DFT results

When the (110) surface plane of cubic PtZnIn (F-43m, cubic) (8.7 Å film) is calculated with r2SCAN+SOC, the work function is 4.37 eV.
We ran DFT (PBEsol) on the (101) surface plane of tetragonal CaLa2Cu2O6 (I4/mmm, tetragonal) (3.7 Å film) and found that its work function is 5.01 eV.
When the (100) surface plane of orthorhombic ordered Hf0.5Zr0.5Zn2 (Immm, orthorhombic) (4.3 Å film) is calculated with hybrid DFT (HSE06), the work function is 4.16 eV.
When the (110) surface of MgHfZrAg (P4mm) (11.1 Å film) is calculated with DFT (LDA), the work function is 4.00 eV.
When a (11-20) slab of LaScP2 (about 12 Å thick (on the ordered crystal's own axes), with Lu for the outermost La) is calculated with hybrid DFT (HSE06), the work function is 4.23 eV.
When the (100) surface of Ti3GaC (P4/mbm) (11.6 Å film) is calculated with DFT (r2SCAN), the work function is 2.60 eV.
We ran HSE12s on the (010) surface plane of monoclinic Y3Co2Sn3 (C2/m, monoclinic) (4.3 Å film) and found that its work function is 4.09 eV.
When the (110) surface plane of cubic Ca2PdAu (Fm-3m, cubic) (10.0 Å film) is calculated with r2SCAN+SOC, the work function is 2.80 eV.
When the (001) surface plane of monoclinic La5Ga2 (C2/c, monoclinic) (8.7 Å film) is calculated with DFT (PBEsol) (remark: doubtful: the cells may differ in a second way, such as a distortion that only some of them made, so their differences needn't come from the stated change), the work function is 2.81 eV.
When the (110) surface plane of tetragonal Pd4Te (P-421c, tetragonal) (7.6 Å film) is calculated with DFT (PBEsol), the work function is 4.60 eV.
When the (010) surface of La3NiSi3 (Imm2) (6.5 Å film) is calculated with DFT (r2SCAN), the work function is 3.62 eV.
When the (10-10) surface plane of rhombohedral V3Mo3Sb2 (R32, rhombohedral) (10.1 Å film) is calculated with DFT (r2SCAN), the work function is 4.13 eV.
When the (11-20) surface plane of rhombohedral SrAl (R-3m, rhombohedral) (11.2 Å film) is calculated with DFT (LDA), the work function is 3.26 eV.
When the (110) surface plane of tetragonal CuZn8 (I4/mmm, tetragonal) (11.4 Å film) is calculated with hybrid DFT (HSE06), the work function is 4.32 eV.
We ran DFT (r2SCAN) on the (110) surface plane of tetragonal Ti2CrCo (P4/mmm, tetragonal) (4.2 Å film) and found that its work function is 4.05 eV.
When the (010) surface plane of monoclinic FeAuSb4 (P21/c, monoclinic) (12.8 Å film) is calculated with DFT (LDA) (remark: doubtful), the work function is 4.42 eV.
We ran DFT (PBEsol) on the (001) surface plane of monoclinic Sr5Ga2 (C2/c, monoclinic) (4.0 Å film) and found that its work function is 2.57 eV.
When the (0001) surface plane of hexagonal Ag3CuIn3 (P63/mmc, hexagonal) (11.2 Å film) is calculated with r2SCAN+D3(BJ)-ATM, the work function is 4.36 eV.
When a (100) slab of Rh3Sn4 (about 12 Å thick, with Cu for the outermost Rh) is calculated with HISS, the work function is 4.35 eV.
When a (001) slab of Pd8Al (about 8 Å thick, with In for the outermost Al) is calculated with hybrid DFT (HSE06), the work function is 4.98 eV.
When the (100) surface plane of monoclinic RhAgTe4 (P2/m, monoclinic) (15.4 Å film) is calculated with hybrid DFT (HSE06) (remark: doubtful), the work function is 5.29 eV.
We ran hybrid DFT (HSE06) on Sb substituting for W (next to 4 S and 2 Se) in a sheet of WSSe (8.33% Sb) and found that its work function is 5.25 eV.
When the (010) surface plane of orthorhombic Sr3InAlSi2 (Imm2, orthorhombic) (9.5 Å film) is calculated with DFT (LDA), the work function is 2.21 eV.
We ran DFT (PBEsol) on the (001) surface plane of orthorhombic ScZr2P (Cmcm, orthorhombic) (12.5 Å film) and found that its work function is 3.38 eV.
We ran DFT (LDA) on the (110) surface plane of tetragonal Ca3MgIn4 (P4/mmm, tetragonal) (13.1 Å film) (remark: doubtful: the cell's symmetry or starting geometry may have kept it from a lower structure) and found that its work function is 3.52 eV.
When the (110) surface of Ta2VFe (Fm-3m) (8.7 Å film) is calculated with HISS, the work function is 4.78 eV.
When the (001) surface plane of orthorhombic Nb2MoGe6 (C222, orthorhombic) (13.4 Å film) is calculated with DFT (PBEsol), the work function is 4.13 eV.
When the (001) surface of RhPt2Pd8 (C2/m) (11.8 Å film) is calculated with DFT (PBEsol), the work function is 5.05 eV.
When a (001) slab of Ba3Pd3Cu (about 15 Å thick (on the ordered crystal's own axes), with Pt for the outermost Pd) is calculated with DFT (LDA), the work function is 2.73 eV.
When the (100) surface of BaAg2Al2 (P4/nmm) (9.2 Å film) is calculated with hybrid DFT (HSE06), the work function is 3.30 eV.
We ran DFT (PBEsol) on the (10-10) surface plane of hexagonal Mn5Rh (P-62m, hexagonal) (7.5 Å film) (remark: doubtful) and found that its work function is 3.80 eV.
We ran DFT (r2SCAN) on a (100) slab of Pd7Cu5 (about 7 Å thick ({10-10} on the underlying hexagonal axes), with Li for the outermost Cu) and found that its work function is 4.44 eV.